{"formula": "O–Si⁴⁺–O hop of As around site 27 (∠Si–O–Si = 159° and 179°) in model F of a thick Si(001)–SiO2 interface at strain ε = +4.0%", "xc": "PET-MAD (a learned potential)", "E_f (relative to the atom in c-Si) [eV]": 3.96, "total-energy change for the migration step [eV]": -1.25}
{"formula": "P for Si in the film (site 13, with 6 Ti and 1 Si as neighbours) at a contact of amorphous Ti0.50Si0.50 on Si, sample 8", "xc": "HSE06 + spin-orbit coupling", "impurity segregation energy from the bulk [eV]": -1.48, "electron injection barrier shift [eV]": -0.0135}